First-principles data

When gas-phase GeCl₂(OH₂) fragmenting into GeCl(OH₂) and atomic chlorine is calculated with CCSD(T)//ωB97X-D3(BJ) (remark: not checked against measurements), the 0 K bond dissociation energy is 4.14 eV.
When the Ar–In pair (neutral atoms, isolated) (lowest electronic state found, relative to the separate atoms) is calculated with scalar-relativistic Hartree-Fock (remark: not checked against measurements), the interaction energy at a separation of 2 Å is 4.509 eV, the interaction energy at a separation of 2.2 Å is 2.469 eV, the interaction energy at a separation of 2.4 Å is 1.400 eV, the interaction energy at a separation of 2.6 Å is 0.812 eV, the interaction energy at a separation of 2.8 Å is 0.476 eV and the interaction energy at a separation of 3 Å is 0.279 eV.
When an As atom (bonded to 4 Ga at 2.45 to 2.46 Å; 7.0 Å into the GaAs from the interface) in a stack of HfO₂/GaAs(110) interface is calculated with r²SCAN ΔSCF on HSE06 geometries (remark: atoms' shifts narrowly missed their lab check; one small model of the interface), the As 3d chemical shift from the average binding energy in the bulk-like region of the GaAs is 0.02 eV.
When Ru(CH₃C(CH₂)C(CH₂)CH₂)(CO)₃* → Ru(CO)₃* + CH₃C(CH₂)C(CH₂)CH₂* on the Al-terminated RuAl(100) surface is calculated with optB88-vdW//rev-vdW-DF2 (remark: this method puts whole depositions too far uphill), the reaction energy relative to isolated adsorbed species, without coadsorbate interactions is -1.41 eV.